Simulation summary

Ba₂SiAs₂ [#14] / r2SCAN+rVV10 / electron m* at 5° relative to the a–b plane normal: 0.30 m0 / electron effective mass m_e* along the b direction: 0.53 m0 / m_e* at 5° from a: 0.87 m0
rubidium tin tungsten oxide (Rb₂SnW₃O₁₂) [#5] / r²SCAN / electron effective mass m_e* along the b direction: 2.5 m0 / electron m* at 20° relative to the a–b plane normal: 2.5 m0
LiAlTe2 [I-42d] / r2SCAN+rVV10 / electron effective mass in the ab plane: 0.36 m0 / electron mass parallel to the c-axis: 0.49 m0
Pb₃(AsO₄)Br₃ [#160] / r2SCAN+rVV10 / electron effective mass in the ab plane: 1.2 m0 / electron mass parallel to the c-axis: 1.8 m0
RbBiPo₂ [#166] / r2SCAN+rVV10 / electron effective mass in the ab plane: 0.072 m0 / electron mass parallel to the c-axis: 0.61 m0
C₄H₁₆N₁₀O₆S [#2] / r2SCAN+rVV10 / electron effective mass at 18° from [110]: 2.6 m0 / electron effective mass at 20° from [1−10]: 6.0 m0
lead vanadium oxide (PbV₆O₁₁) [#9] / r2SCAN+U / electron effective mass at 21° from the normal to the bc plane: 7.7 m0 / electron effective mass at 3° from [10−1]: 14 m0 / electron effective mass m_e* along the b direction: 30 m0
barium zinc fluoride (Ba₂ZnF₆) [#14] / r²SCAN / electron effective mass at 18° from [10−1]: 0.52 m0 / conduction-band effective mass normal to that direction: 0.54 m0